Simulation summary

PBE0-D3(BJ)/SMD//B3LYP-D4 run on the aqueous cleavage of the Ge-F bond of Ge(OH)3-F by OH⁻, 3 further explicit waters, etchant at 1 mol/L, associative path (remark: this method missed its lab check) finished: Gibbs free energy of the reactant complex relative to the separated reactants at 25 °C = -22.0 kJ mol⁻¹, first transition-state Gibbs energy referenced to infinitely separated reactants (germanium–oxygen bond formation and 2 hydrogen transfers, 25 °C) = 4.9 kJ mol⁻¹, G_rel of the intermediate (adduct, 25 °C, separated reactants as reference) = -45.6 kJ mol⁻¹, G(TS2) − G(separated reactants) for the Ge–F bond-breaking step at 25 °C = -27.5 kJ mol⁻¹, ΔG of the product complex vs. separated reactants (25 °C) = -49.0 kJ mol⁻¹
ωB97M-V/SMD//B3LYP-D4 run on aqueous cleavage of the Si-C bond of Si(OH)3-C2H5 (a cluster model of a low-k film, as made or after a plasma) by HF, explicit solvation by 3 further H2O, 1 mol dm⁻³ etchant, by an associative mechanism (remark: this method missed its lab check) finished: Gibbs free energy of the reactant complex relative to the separated reactants at 25 °C = 21.6 kJ mol⁻¹, free energy of TS1 (Si–F formation with H transfer) relative to the isolated reactants at 25 °C = 75.0 kJ mol⁻¹, G_rel of the intermediate (adduct, 25 °C, separated reactants as reference) = 64.9 kJ mol⁻¹, Gibbs energy at 25 °C of the second transition state, where the Si–C bond is cleaved and hydrogen is transferred, referenced to infinitely separated reactants = 161.6 kJ mol⁻¹, ΔG of the product complex vs. separated reactants (25 °C) = -100.4 kJ mol⁻¹
ωB97M-V/SMD//B3LYP-D4 run on oxidative attack of H₂O₂ on the Ge–Si bond of the Ge(OH)₂F–SiH₃ cluster model of SiGe in water, 1 M etchant, +3 explicit H2O, multi-step oxidation (remark: this method missed its lab check) finished: Gibbs free energy of the reactant complex relative to the separated reactants at 25 °C = 22.0 kJ mol⁻¹, G_rel of the first intermediate (uncleaved bond) at 25 °C, referenced to the free reactants = 28.8 kJ mol⁻¹, G_rel of transition state 2 (H transfer and Ge–Si bond rupture, 25 °C, zero at the isolated reactants) = 35.2 kJ mol⁻¹, free energy of INT2 (bond broken, no replacement group bound) with respect to the isolated reactants at 25 °C = -22.3 kJ mol⁻¹, Gibbs energy of the third intermediate relative to the separated reactants (with the bond broken and nothing in its place, 25 °C) = -40.7 kJ/mol, Gibbs energy of the fourth transition state relative to the separated reactants (Ge-O forms, O-O breaks and 3 H transfers, 25 °C) = 54.8 kJ/mol
ωB97M-V/C-PCM//B3LYP-D4 run on Si–Si oxidation by HO₂⁻(aq) in silicon modeled as the SiH₂(OH)-SiH₂SiH₃ cluster, 1 M etchant, +3 explicit H2O, multi-step oxidation (remark: this method missed its lab check) finished: Gibbs free energy of the reactant complex relative to the separated reactants at 25 °C = -12.5 kJ mol⁻¹, G_rel of the 1st TS (forming Si–O bond, 25 °C, zero at separated reactants) = 11.4 kJ mol⁻¹, G_rel of the intermediate (adduct, 25 °C, separated reactants as reference) = -11.8 kJ mol⁻¹, G(TS2) − G(separated reactants) for Si–O bond making, Si–Si and O–O bond breaking and H transfer at 25 °C = 5.1 kJ mol⁻¹, ΔG of the product complex vs. separated reactants (25 °C) = -539.3 kJ mol⁻¹
ωB97M-V/SMD//B3LYP-D4 run on aqueous oxidation of the Ge-Ge bond of Ge(SiH3)2(OH)-GeH3 (a cluster model of SiGe) by HO2⁻, one-step oxidation, [etchant] = 1 M, 3 extra explicit H2O (remark: this method missed its lab check) finished: Gibbs free energy of the reactant complex relative to the separated reactants at 25 °C = 12.4 kJ mol⁻¹, Gibbs energy of the transition state relative to the separated reactants (2 Ge-O bonds form, Ge-Ge breaks, O-O breaks and H transfer, 25 °C) = 79.6 kJ/mol, ΔG of the product complex vs. separated reactants (25 °C) = -344.5 kJ mol⁻¹
ωB97M-V/SMD//B3LYP-D4 run on Si-H cleavage reaction between the OH⁻ anion and SiGe in aqueous media (cluster model: SiH(GeH₃)₂-H), explicit solvation by 3 further H2O, 1 mol dm⁻³ etchant, by an associative mechanism (remark: this method missed its lab check) finished: Gibbs free energy of the reactant complex relative to the separated reactants at 25 °C = 31.4 kJ mol⁻¹, G_rel of the 1st TS (forming Si–O bond, 25 °C, zero at separated reactants) = 53.3 kJ mol⁻¹, G_rel of the 1st intermediate (adduct, T = 25 °C, referenced to separated reactants) = 23.6 kJ mol⁻¹, G(TS2) − G(separated reactants) for the Si–H bond-breaking step at 25 °C = 71.3 kJ mol⁻¹, Gibbs free energy of the second intermediate (bond cleaved, new group on the central atom) relative to the separated reactants at 25 °C = 60.0 kJ mol⁻¹, ΔG of the product complex vs. separated reactants (25 °C) = -58.2 kJ mol⁻¹
r²SCAN-D4/SMD//B3LYP-D4 run on aqueous cleavage of the Si-H bond of Si(OSiH3)3-H (a cluster model of silicon's native oxide) by HF2⁻ with NH4⁺, microsolvated by 3 additional H2O, c(preassociated etchant) = 1 mol/L, associative path (remark: this method missed its lab check) finished: Gibbs free energy of the reactant complex relative to the separated reactants at 25 °C = 31.3 kJ mol⁻¹, G_rel of the 1st TS (forming Si–F bond, 25 °C, zero at separated reactants) = 47.0 kJ mol⁻¹, G_rel of the intermediate (adduct, 25 °C, separated reactants as reference) = 30.3 kJ mol⁻¹, Gibbs energy of the second transition state relative to the separated reactants (Si-F forms, Si-H breaks and H transfer, 25 °C) = 65.0 kJ/mol, ΔG of the product complex vs. separated reactants (25 °C) = -86.1 kJ mol⁻¹
PBE0-D3(BJ)/SMD//B3LYP-D4 run on Si–H bond oxidation in Si(OH)F₂-H by aqueous peracetic acid (PAA), 1 M etchant, +3 explicit H2O, multi-step oxidation (remark: this method missed its lab check) finished: Gibbs free energy of the reactant complex relative to the separated reactants at 25 °C = 19.7 kJ mol⁻¹, free energy of TS1 (Si–O formation with H transfer) relative to the isolated reactants at 25 °C = 32.0 kJ mol⁻¹, G_rel of the 1st intermediate (adduct, T = 25 °C, referenced to separated reactants) = 32.9 kJ mol⁻¹, relative Gibbs energy of the adduct INT2 (25 °C, separated reactants as zero) = 35.0 kJ mol⁻¹, Gibbs energy of the third activated complex (Si-O bond forming) minus the summed Gibbs energies of the individual reactants at 25 °C = 55.5 kJ mol⁻¹, Gibbs free energy change for forming the third intermediate (adduct) from the isolated reactants at 25 °C = 25.6 kJ mol⁻¹
PBE0-D3(BJ)/SMD//B3LYP-D4 run on reaction of HF₂⁻ with Si(OSiH₃)(GeH₃)₂-GeH₃ in water, breaking the Si–Ge bond (cluster model of native-oxide-covered SiGe), explicit solvation by 3 further H2O, 1 mol dm⁻³ etchant, by an associative mechanism (remark: this method missed its lab check) finished: Gibbs free energy of the reactant complex relative to the separated reactants at 25 °C = 34.3 kJ mol⁻¹, first transition-state Gibbs energy referenced to infinitely separated reactants (silicon–fluorine bond formation and 2 hydrogen transfers, 25 °C) = 55.2 kJ mol⁻¹, G_rel of the 1st intermediate (adduct, T = 25 °C, referenced to separated reactants) = 50.8 kJ mol⁻¹, Gibbs free energy of the second intermediate (bond cleaved, new group on the central atom) relative to the separated reactants at 25 °C = 61.9 kJ mol⁻¹, G(TS3) − ΣG(isolated reactants) for Si–F bond making with H transfer at 25 °C = 72.7 kJ mol⁻¹, G(Int3) − G(separated reactants) at 25 °C (Int3: bond cleaved, new group on the centre) = 66.1 kJ mol⁻¹
r²SCAN-D4/SMD//B3LYP-D4 run on the aqueous oxidation of the Si-Si bond of Si(SiH3)(OH)2-SiH3 (a cluster model of silicon) by peracetic acid with HF, 3 further explicit waters, etchant at 1 mol/L, its parts already together, multistep oxidation (remark: this method missed its lab check) finished: Gibbs free energy of the reactant complex relative to the separated reactants at 25 °C = 7.0 kJ mol⁻¹, free energy of TS1 (Si–O formation with H transfer) relative to the isolated reactants at 25 °C = 56.8 kJ mol⁻¹, G_rel of the intermediate (adduct, 25 °C, separated reactants as reference) = 49.3 kJ mol⁻¹, relative free energy ΔG of transition state 2 (3 H transfers accompanying Si–O formation and rupture of Si–Si and O–O) at 25 °C with the separated reactants taken as zero = 42.5 kJ mol⁻¹, ΔG of the product complex vs. separated reactants (25 °C) = -525.6 kJ mol⁻¹
r²SCAN-D4/SMD//B3LYP-D4 run on aqueous cleavage of the Si-O bond of Si(OH)2(O⁻)-OSiH3 (a cluster model of SiO2 in an alkali) by HF with H3O⁺, microsolvated by 3 additional H2O, c(preassociated etchant) = 1 mol/L, associative path (remark: this method missed its lab check) finished: Gibbs free energy of the reactant complex relative to the separated reactants at 25 °C = -79.8 kJ mol⁻¹, G_rel of the 1st TS (forming Si–F bond, 25 °C, zero at separated reactants) = -43.9 kJ mol⁻¹, G_rel of the 1st intermediate (adduct, T = 25 °C, referenced to separated reactants) = -61.7 kJ mol⁻¹, Gibbs free energy of the second transition state (H transfer) relative to the separated reactants at 25 °C = -57.3 kJ mol⁻¹, relative Gibbs energy of the adduct INT2 (25 °C, separated reactants as zero) = -55.7 kJ mol⁻¹, ΔG of the product complex vs. separated reactants (25 °C) = -89.0 kJ mol⁻¹
PBE0-D3(BJ)/SMD//B3LYP-D4 run on aqueous cleavage of the Si-O bond of Si(OH)-O at a corner of the prism Si6O9, on the edge between its two triangles, whose other corners bear H (a cluster model of SiO2) by HF with H3O⁺, microsolvated by 3 additional H2O, c(preassociated etchant) = 1 mol/L, associative path (remark: this method missed its lab check) finished: Gibbs free energy of the reactant complex relative to the separated reactants at 25 °C = 25.4 kJ mol⁻¹, free energy of TS1 (Si–F formation with H transfer) relative to the isolated reactants at 25 °C = 64.5 kJ mol⁻¹, G_rel of the intermediate (adduct, 25 °C, separated reactants as reference) = 53.9 kJ mol⁻¹, G_rel of transition state 2 (H transfer and Si–O bond rupture, 25 °C, zero at the isolated reactants) = 71.4 kJ mol⁻¹, ΔG of the product complex vs. separated reactants (25 °C) = 16.0 kJ mol⁻¹